Computed values

Task: estimate the DFT (LDA) result for zinc blende AlN with Sr on 25% of the cation sites and Sn on 25% of the cation sites (stress-free, one quasi-random Al24Sr12Sn12N48 cell) (remark: not checked against measurements).
Answer: cell length a 4.749 Å

Task: estimate the r²SCAN+rVV10 result for AlN, layered hexagonal, buckling suppressed by constraint, cation-site dopants Zn (16.7%) and Ti (16.7%) (Al₃₂Zn₈Ti₈N₄₈ SQS supercell, one configuration, coherent with wurtzite (0001) at -3% biaxial strain) (remark: not checked against measurements).
Answer: cell length a 3.069 Å and c lattice parameter 4.758 Å

Q: What does DFT (LDA) give for BaTiO₃ (perovskite, 8 f.u. cell, 1 La in place of Ba, 1 Ga in place of Ti) (one stress-free SQS supercell, R3m symmetry, a_pc ≤ b_pc ≤ c_pc) (remark: not checked against measurements)?
A: The a-axis length is 3.931 Å, the lattice constant b is 3.931 Å, the unit cell parameter c is 3.931 Å, the formula unit volume V_fu is 60.73 Å3, the average inter-octahedral bond angle at the shared anions is 175.5 degrees and the maximum lattice angle deviation from 90° is 0.1 degrees.

Task: estimate the DFT (LDA) result for SrHfO₃ (perovskite, 8 f.u. cell, 1 Na in place of Sr, 1 F in place of O) (cell relaxed to zero stress, most favorable configuration found, in space group Pm, pseudocubic coordinate system with a ≤ b ≤ c) (remark: not checked against measurements).
Answer: a-axis length 4.027 Å, lattice constant b 4.033 Å, unit cell parameter c 4.035 Å, formula unit volume V_fu 65.54 Å3, average inter-octahedral bond angle at the shared anions 155.2 degrees and maximum lattice angle deviation from 90° 0.5 degrees

Q: What does DFT-PBEsol give for AlN:Nd (4.17 cat%), layered hexagonal structure with the layers fixed flat (stress-free, Al₄₆Nd₂N₄₈ SQS supercell, one configuration) (remark: not checked against measurements)?
A: The cell length a is 3.335 Å and the c lattice parameter is 4.227 Å.

Task: estimate the r²SCAN+rVV10 result for rock-salt ZnO doped with 4.17 at.% Co (cation basis) (stress-free, Zn₄₆Co₂O₄₈ SQS supercell, one configuration) (remark: not checked against measurements).
Answer: cell length a 4.253 Å

Q: What does DFT-PBEsol give for layered hexagonal AlN with Si donors on 6.25% of the cation sublattice and compensating metal-site vacancies on 2.08% of it, flat layers imposed (Al₄₄Si₃N₄₈ SQS supercell, one configuration, coherent with wurtzite (0001) at +1% biaxial strain) (remark: not checked against measurements)?
A: The cell length a is 3.135 Å and the c lattice parameter is 4.361 Å.

Task: estimate the DFT (LDA) result for the zinc-blende phase of Al₀.₇₅Sc₀.₂₅N in which beryllium substitutes for 8.33% of the cations and oxygen for 8.33% of the anions (stress-free, Al₃₂Sc₁₂Be₄N₄₄O₄ SQS supercell, one configuration) (remark: not checked against measurements).
Answer: cell length a 4.424 Å

Q: What does r²SCAN+rVV10 give for GaN, layered hexagonal, buckling suppressed by constraint, cation-site dopants Sr (4.17%) and Hf (4.17%) (stress-free, Ga₄₄Sr₂Hf₂N₄₈ SQS supercell, one configuration) (remark: not checked against measurements)?
A: The cell length a is 3.359 Å and the c lattice parameter is 4.719 Å.

Q: What does DFT (LDA) give for polar orthorhombic (Pca21) HfO2 with La on 12.5% of the cation sites, Si on 6.25% of the cation sites and compensating vacancies on 3.12% of the O sites (stress-free, one quasi-random Hf26La4Si2O62 cell) (remark: not checked against measurements)?
A: The cell length a is 5.199 Å, the b is 5.065 Å and the c lattice parameter is 5.076 Å.

Task: estimate the r²SCAN+rVV10 result for AlN, layered hexagonal, buckling suppressed by constraint, cation-site dopants Sr (8.33%) and Ge (8.33%) (stress-free, Al₄₀Sr₄Ge₄N₄₈ SQS supercell, one configuration) (remark: not checked against measurements).
Answer: cell length a 3.374 Å and c lattice parameter 4.289 Å

Task: estimate the DFT-PBEsol result for layered hexagonal Zn₀.₆₇Mg₀.₃₃O with Sc donors on 4.17% of the cation sublattice and compensating metal-site vacancies on 2.08% of it, flat layers imposed (stress-free, Zn₂₉Mg₁₆Sc₂O₄₈ SQS supercell, one configuration) (remark: not checked against measurements).
Answer: cell length a 3.456 Å and c lattice parameter 4.354 Å

Q: What does DFT (r2SCAN) give for polar orthorhombic (Pca21) Hf₀.₅Zr₀.₅O₂ with Y on 3.12% of the cation sites and F on 1.56% of the anion sites (stress-free, Zr₁₆Hf₁₅YO₆₃F SQS supercell, one configuration) (remark: not checked against measurements)?
A: The cell length a is 5.275 Å, the b is 5.061 Å and the c lattice parameter is 5.092 Å.

Task: estimate the DFT (LDA) result for perovskite SrTiO3 with 1 Ba for Sr and 1 Zr for Ti in 8 formula units (one quasi-random cell, stress-free, space group R3, pseudocubic axes a ≤ b ≤ c) (remark: not checked against measurements).
Answer: a-axis length 3.896 Å, lattice constant b 3.896 Å, unit cell parameter c 3.896 Å, formula unit volume V_fu 59.12 Å3, average inter-octahedral bond angle at the shared anions 167.8 degrees and maximum lattice angle deviation from 90° 0.1 degrees

Task: estimate the RPBE result for Lu2Ni2Al (Immm).
Answer: cell length a 4.1549 Å, lattice constant b 5.3778 Å and unit-cell parameter c 8.2783 Å

Task: estimate the DFT-PBEsol result for zb-GaN:Be,Sn with Be on 12.5% and Sn on 12.5% of cation sites (stress-free, Ga₃₆Be₆Sn₆N₄₈ SQS supercell, one configuration) (remark: not checked against measurements).
Answer: cell length a 4.490 Å

Task: estimate the DFT-PBEsol result for CaTiO₃ (perovskite, 8 f.u.) with Na-for-Ca substitution (×2) and O vacancy (×1) (stress-free P1 cell, most stable ordering found, pseudocubic frame with a ≤ b ≤ c) (remark: not checked against measurements).
Answer: a-axis length 3.787 Å, lattice constant b 3.810 Å, unit cell parameter c 3.839 Å and formula unit volume V_fu 55.38 Å3

Task: estimate the r²SCAN+rVV10 result for perovskite-phase BaZrO₃ with Cd occupying 1 of the Ba sites in 8 formula units (σ = 0, SG Pm, a_pc ≤ b_pc ≤ c_pc) (remark: not checked against measurements).
Answer: a-axis length 4.170 Å, lattice constant b 4.179 Å, unit cell parameter c 4.183 Å, formula unit volume V_fu 72.89 Å3, average inter-octahedral bond angle at the shared anions 166.7 degrees and maximum lattice angle deviation from 90° 0.3 degrees

Q: What does DFT-PBEsol give for Pca2₁ ZrO₂ with Mg on 6.25% and Nb on 12.5% of the cation sites (stress-free, Zr₂₆Nb₄Mg₂O₆₄ SQS supercell, one configuration) (remark: not checked against measurements)?
A: The cell length a is 5.242 Å, the b is 5.020 Å and the c lattice parameter is 5.051 Å.

Task: estimate the DFT (LDA) result for vacancy-compensated Eu-doped Pca2₁ ZrO₂, Eu on 6.25% of cation sites and vacancies on 1.56% of O sites (stress-free, Zr₃₀Eu₂O₆₃ SQS supercell, one configuration) (remark: not checked against measurements).
Answer: cell length a 5.216 Å, b 5.045 Å and c lattice parameter 5.075 Å

Task: estimate the r²SCAN+rVV10 result for CaTiO₃ (perovskite, 8 f.u. cell, 2 Sr in place of Ca, 2 Hf in place of Ti) (monoclinic Cc, single special quasirandom structure at zero stress, pseudocubic axes a ≤ b ≤ c) (remark: not checked against measurements).
Answer: a-axis length 3.866 Å, lattice constant b 3.866 Å, unit cell parameter c 3.933 Å and formula unit volume V_fu 58.78 Å3

Task: estimate the r²SCAN+rVV10 result for AlN, layered hexagonal, buckling suppressed by constraint, cation-site dopants Zn (8.33%) and Hf (8.33%) (Al₄₀Zn₄Hf₄N₄₈ SQS supercell, one configuration, coherent with wurtzite (0001) at -1% biaxial strain) (remark: not checked against measurements).
Answer: cell length a 3.130 Å and c lattice parameter 4.588 Å

Task: estimate the hybrid DFT (HSE06) result for w-Zn₀.₆₇Mg₀.₃₃O with 4.17% Se on the anion sublattice (stress-free, Zn₃₂Mg₁₆O₄₆Se₂ SQS supercell, one configuration) (remark: not checked against measurements).
Answer: cell length a 3.286 Å and c lattice parameter 5.231 Å

Task: estimate the r²SCAN+rVV10 result for perovskite-phase BaZrO₃ with Ge occupying 1 of the Zr sites in 8 formula units (stress-free, space group Pm-3m, pseudocubic axes a ≤ b ≤ c) (remark: not checked against measurements; its symmetry isn't settled).
Answer: a-axis length 4.160 Å, lattice constant b 4.160 Å, unit cell parameter c 4.160 Å, formula unit volume V_fu 71.98 Å3 and average inter-octahedral bond angle at the shared anions 180.0 degrees

Task: estimate the DFT (LDA) result for zb-Al₀.₆₇Sc₀.₃₃N:Mg,Si with Mg on 8.33% and Si on 8.33% of cation sites (stress-free, Al₂₄Sc₁₆Si₄Mg₄N₄₈ SQS supercell, one configuration) (remark: not checked against measurements).
Answer: cell length a 4.502 Å

Task: estimate the r²SCAN+rVV10 result for the zinc-blende phase of Al₀.₆₇Sc₀.₃₃N in which zinc substitutes for 4.17% of the cations and oxygen for 4.17% of the anions (stress-free, Al₃₀Sc₁₆Zn₂N₄₆O₂ SQS supercell, one configuration) (remark: not checked against measurements).
Answer: cell length a 4.537 Å

Q: What does DFT (LDA) give for rock salt AlN with Fe on 16.7% of the cation sites (stress-free, one quasi-random Al40Fe8N48 cell) (remark: not checked against measurements; an electronic state is unsure)?
A: The cell length a is 3.997 Å.

Q: What does DFT (r2SCAN) give for zincblende Zn₀.₆₇Mg₀.₃₃O with 4.17% La and 2.08% charge-compensating vacancies on the cation sublattice (stress-free, Zn₂₉Mg₁₆La₂O₄₈ SQS supercell, one configuration) (remark: not checked against measurements)?
A: The cell length a is 4.585 Å.

Q: What does DFT (r2SCAN) give for Al₀.₆₇Sc₀.₃₃N in the NaCl (B1) structure containing 4.17% zinc and 4.17% silicon on the metal sites (stress-free, Al₂₈Sc₁₆Si₂Zn₂N₄₈ SQS supercell, one configuration) (remark: not checked against measurements)?
A: The cell length a is 4.224 Å.

Q: What does DFT (LDA) give for Ba₅Sn₄O₁₃ in the Ruddlesden-Popper structure (I4/mmm space group, no applied stress, a ≤ b in the frame of the ideal RP cell) (remark: this method missed its lab check)?
A: The a-axis length is 4.093 Å, the lattice constant b is 4.093 Å, the unit cell parameter c is 37.554 Å and the formula unit volume V_fu is 314.55 Å3.

Q: What does hybrid DFT (HSE06) give for polar orthorhombic (Pca21) HfO2 with Sc on 3.12% of the cation sites and P on 3.12% of the cation sites (stress-free, one quasi-random Hf30ScPO64 cell) (remark: not checked against measurements)?
A: The cell length a is 5.256 Å, the b is 5.034 Å and the c lattice parameter is 5.070 Å.

Task: estimate the r²SCAN+rVV10 result for polar orthorhombic (Pca21) ZrO₂ with Al on 6.25% of the cation sites and Cl on 3.12% of the anion sites (stress-free, Zr₃₀Al₂O₆₂Cl₂ SQS supercell, one configuration) (remark: not checked against measurements).
Answer: cell length a 5.326 Å, b 5.066 Å and c lattice parameter 5.098 Å